r2SCAN gives BaSiAs2O8 (C2/m) an average Bader volume of Ba of 24.8 Å^3, an average Bader volume of Si of 2.5 Å^3, an average Bader volume of As of 7.6 Å^3 and an average Bader volume of O of 14.6 Å^3.

r2SCAN+rVV10 gives Au2K2Se3 (C2/c) an average Bader volume of K of 22.1 Å^3, an average Bader volume of Au of 29.6 Å^3 and an average Bader volume of Se of 32.9 Å^3.

r2SCAN gives GaAgBa2 (P4/mmm) an average Bader volume of Ba of 30.1 Å^3, an average Bader volume of Ag of 36.6 Å^3 and an average Bader volume of Ga of 38.8 Å^3.

r2SCAN+rVV10 gives HfP2S7 (Fddd) an average Bader volume of Hf of 12.4 Å^3, an average Bader volume of P of 9.9 Å^3 and an average Bader volume of S of 27.3 Å^3.

r2SCAN predicts that Ag2Pd3Mg2 (R-3m) has an average Bader volume of Mg of 5.9 Å^3, an average Bader volume of Pd of 21.7 Å^3 and an average Bader volume of Ag of 21.1 Å^3.

r2SCAN gives Pt2Mg4GeSi (P-6m2) an average Bader volume of Mg of 6.2 Å^3, an average Bader volume of Pt of 35.6 Å^3, an average Bader volume of Ge of 21.4 Å^3 and an average Bader volume of Si of 20.4 Å^3.

r2SCAN predicts that Al3Ni4Ti (P4/mmm) has an average Bader volume of Ti of 9.1 Å^3, an average Bader volume of Ni of 17.2 Å^3 and an average Bader volume of Al of 6.5 Å^3.

r2SCAN gives Al2RhBa (Pnma) an average Bader volume of Ba of 27.2 Å^3, an average Bader volume of Rh of 34.0 Å^3 and an average Bader volume of Al of 14.9 Å^3.

r2SCAN gives Mo4Zr2C3As3 (C2/c) an average Bader volume of Zr of 12.1 Å^3, an average Bader volume of Mo of 13.2 Å^3, an average Bader volume of C of 11.2 Å^3 and an average Bader volume of As of 20.2 Å^3.

r2SCAN+U gives MnFr3F6 (I4/mmm) an average Bader volume of Fr of 39.4 Å^3, an average Bader volume of Mn of 7.5 Å^3 and an average Bader volume of F of 16.3 Å^3.

r2SCAN+rVV10 predicts that CuBa2Si (R3m) has an average Bader volume of Ba of 47.6 Å^3, an average Bader volume of Cu of 20.4 Å^3 and an average Bader volume of Si of 28.8 Å^3.

r2SCAN+U+rVV10 gives O1-cobalt dioxide (P-3m1) an average Bader volume of Co of 6.7 Å^3 and an average Bader volume of O of 11.4 Å^3.